Computed values

## PdBa2 (I4/mmm)
MACE-MPA-0 (machine-learned potential) results
bulk modulus: 16 GPa